Calculated properties

- La$_2$ScIn$_3$Te$_6$ [No. 8]: r2SCAN meta-GGA mean nearest-neighbour (NN) distance of scandium for a coordination number of 6 2.992 angstrom, mean nearest-neighbour (NN) distance of lanthanum for a coordination number of 6 3.229 angstrom
- Cs$_3$La$_2$ScS$_6$ [No. 8]: r2SCAN meta-GGA mean nearest-neighbour (NN) distance of scandium for a coordination number of 6 2.675 angstrom, mean nearest-neighbour (NN) distance of lanthanum for a coordination number of 6 2.907 angstrom